Calculations on orthorhombic BiCu2SbS4 [Pmn21] (wavelength: 1550) with HSE06 hybrid DFT yield an index of refraction at λ = 1550 nm (HSE06) of 3.25 and a HSE06 birefringence at 1550 nm of 0.089.